Computed values

Task: estimate the PET-OMat-S (machine-learned potential) result for K2CaMn2Te4 (Cm).
Answer: volume 34.4 Å³ per atom

Q: What does r2SCAN+rVV10 give for Sr₃Fe₂O₄Cl₂ (I4/mmm)?
A: The volume is 15.8 Å³ per atom.

Q: What does DFT (r2SCAN) give for CuFeNi4 (Pmmm)?
A: The magnetic moment is 0.88 μB per atom.

Task: estimate the hybrid DFT (HSE06) result for SrMnP (P4/nmm) (pressurized to 1.5 GPa) (remark: doubtful: the cell isn't fully relaxed).
Answer: volume 22.2 Å³ per atom

Q: What does r2SCAN-L give for Mg₂HgZn₂S₅ (I4̄m2) (using the Mg₂HgZn₂Se₅ cell parameters)?
A: The hole mass (harmonic mean over directions) is 0.601 m_e.

Task: estimate the DFT (r2SCAN) result for B-tantalum(V) oxide (C2/c) (-4.5% [100] uniaxial strain).
Answer: electron effective mass 1.29 electron masses

Task: estimate the DFT (PBEsol) result for U₃Si₂Ge₂ (I4/mmm).
Answer: density 11.56 g/cm³, mean distance to the nearest neighbour 2.459 Å, lattice constant a 3.819 Å, lattice constant c 18.04 Å and mean distance from the Ge site to its first shell of neighbours 2.430 Å

Task: estimate the hybrid DFT (HSE06) result for IrMn₃Ag₂ (Pm) ((001) biaxial strain, ε = -1%) (remark: doubtful).
Answer: energy relative to the unstrained cell 1.394 meV/atom and mean in-plane stress, positive in tension -1.339 GPa

Task: estimate the DFT (PBEsol) result for Pt₂NiSn (P4/mmm).
Answer: elastic constant C13 169.3 GPa, elastic constant C33 310.6 GPa, elastic constant C44 81.67 GPa, Poisson's ratio (Hill average) 0.333, longitudinal speed of sound in a polycrystal 4.546 km/s and transverse speed of sound in a polycrystal 2.273 km/s

Task: estimate the DFT (r2SCAN) result for Ru₂NiSn₃ (Cmmm) (using the Fe₂NiSn₃ cell parameters).
Answer: magnetic moment 0.24 μB per atom

Q: What does DFT (r2SCAN) give for AuAlTiSe₄ (I4̄) (using the AgAlTiSe₄ cell parameters)?
A: The onset of strong absorption (10 per μm) is 1.548 eV, the reflectance at 589 nm is 39.38 %, the refractive index at 589 nm is 3.661, the extinction coefficient at 589 nm is 1.560, the refractive index at 193 nm is 1.844 and the extinction coefficient at 193 nm is 1.398.

Q: What does PET-OMAD-S (machine-learned potential) give for HgMgS₂ (R3m)?
A: The shear modulus (Hill average) is 15.29 GPa, the Young's modulus (Hill average) is 42.09 GPa, the elastic constant C11 is 83.99 GPa, the elastic constant C12 is 48.50 GPa, the elastic constant C13 is 41.17 GPa and the elastic constant C33 is 82.93 GPa.

Task: estimate the WC result for Sc₄RhAu₂Ga (R3̄m).
Answer: density of states within about 0.2 eV of the Fermi level 0.666 states/eV per atom

Task: estimate the DFT (r2SCAN) result for TiZrW₂C₄ (P2/m).
Answer: density 10.59 g/cm³, mean distance to the nearest neighbour 2.188 Å, lattice constant a 5.412 Å, lattice constant b 3.127 Å, lattice constant c 5.445 Å and β of the conventional cell 109.3 °

Q: What does rSCAN give for antimony selenide bromide (P3m1) (P3m1 ordering, 25% unlike pairs)?
A: The density of states within about 0.4 eV of the Fermi level is 0.368 states/eV per atom.

Q: What does DFT (r2SCAN) give for Ag₄SnSiS₂Te₄ (Cm)?
A: The volume is 28.4 Å³ per atom.